Simulation summary

Calculations on Co3Al2Sn2 [Immm] with r2SCAN yield a rigidity modulus of 79 GPa and a Young's modulus of 201 GPa.
Calculations on Sc3In2Te6 [C2/m] with r2SCAN yield a rigidity modulus of 22 GPa and a Young's modulus of 54 GPa.
Calculations on S2Sc2Te [Immm] with r2SCAN yield a rigidity modulus of 33 GPa and a Young's modulus of 83 GPa.
With r2SCAN+rVV10, we obtain for RbTe4 [P21/c] a rigidity modulus of 8 GPa and a Young's modulus of 20 GPa.